First-principles data

zinc-blende SiGe in F-43m, interstitial H, an ordered alloy, charge +1, C3v symmetry, local vibrational mode: the 2nd highest of 3, mostly of atoms other than the defect's H, in a phonon gap
functional: r²SCAN
remark: its lab check passed, but had no case like this
deuterium isotopic shift Δν in the harmonic approximation (D substituted for the defect H): -2.4 cm-1
harmonic frequency ratio r = ω(H)/ω(D) for deuterium substitution of the defect's hydrogen: 1.007
isotopic shift Δν in the harmonic approximation (³⁰Si relative to ²⁸Si at a site 1.56 Å from the H of the defect): -7.3 cm-1

gas-phase reaction e + WF₅ → WF₄ + F⁺ + 2e
functional: ωB97M-V//ωB97X-D3(BJ)
remark: not checked against measurements
minimum energy thermochemically required for the reaction at 0 K: 22.02 eV

CoSi₂(111) (clean, Si-Co-Si termination), etch step NF3(g) → F (on 1 Si) + NF2 (near the surface, with no covalent bond to it) (NF3 breaking its N-F bond), cell area 1.10 nm²
functional: rev-vdW-DF2//r²SCAN+rVV10
remark: not checked against measurements; the path was followed in a higher electronic state
activation barrier relative to the adsorbed state: 0.17 eV
transition-state energy relative to the separated reactants: 0.05 eV
barrier height for the reverse reaction: 2.12 eV
highest overall barrier between any state and a later state on the energy profile: 0.17 eV

single gas-phase pair of neutral Ca and I atoms, pair potential normalized to the Coulomb repulsion of the bare nuclei, lowest electronic state obtained
functional: scalar-relativistic r²SCAN
remark: not checked against measurements
screening function at an interatomic distance of 1.2 Å: 0.00695
screening function at an interatomic distance of 1.3 Å: 0.00525
screening function at an interatomic distance of 1.4 Å: 0.00399
screening function at an interatomic distance of 1.5 Å: 0.00301
screening function at an interatomic distance of 1.6 Å: 0.00222
screening function at an interatomic distance of 1.8 Å: 0.00108